Calculated properties

Al₂Cu (space group P3̄m1), +1.5% equibiaxial strain in (112̄0)
functional: revTPSS
electronic density of states near the Fermi level (within about 0.2 eV): 0.245 states/eV per atom
mean magnitude of the group velocity on the Fermi surface: 10.15 10⁵ m/s

Zr5TiN6 (space group C2/m), +4.5% uniaxial strain along [001], other dimensions held
functional: LDA
calculated E_gap: 0.00 eV

ScInO₃ (space group R3̄c)
functional: GGA-PBEsol
harmonic mean of the directional hole effective masses: 0.739 m₀

H₁₂CuSnN₂O₆ (space group P1̄)
functional: rev-vdW-DF2
highest spin magnetic moment among all atomic sites: 0.577 μB